{"formula": "amorphous Si3N4 film surface with NH2 and NH site densities of 4.3 and 4.3 nm⁻², respectively", "case": "reaction [C2H4S2]H* + HfCl4 → [C2H4S2]HfCl3* + HCl at a full inhibitor layer of 1,2-ethanedithiol (bound by ethanedithiol + NH2* → C2H5S2* + NH3; 3.4 per nm²), less one molecule per cell,, 1.16 nm² supercell", "xc": "optB88-vdW//r2SCAN+rVV10", "remark": "not checked against measurements; a lower path may exist; its edge-sharing tetrahedra may be unusually reactive; one patch of a glass that a learned potential made; the reference layer relaxed to a lower form; the slab has a lower form", "transition-state energy (relative to the separated reactants) [eV]": 0.12, "activation barrier (from the adsorbed state) [eV]": 1.36}